Simulation summary

| formula | space group | case | method | remark | quadrupole coupling eQVzz/h of ⁶⁹Ga [MHz] | net spin on the atom (in its Voronoi cell) [electrons] |
|---|---|---|---|---|---|---|
| wurtzite GaN | P63mc | As on N's site next to Fe on Ga's site, charge +1, spin 2, about C3v symmetry, nucleus: Ga with 4 N at 1.94 to 1.95 Å, 3.25 Å from the atom with the most spin, mean of 6 alike | r²SCAN on HSE06 geometries | may be spin-contaminated | -5.60 | 0.011 |